Computed values

We ran r2SCAN meta-GGA on La2Pd2Cu (Immm) (remark: without LO-TO splitting) and found that its highest zone-center phonon is 169 cm⁻¹.

When In4Se3S (R3m) is calculated with r2SCAN+D3(BJ), the calculated widest gap near the Fermi level is 0.911 eV and the calculated gap between filled and empty levels is 0.911 eV.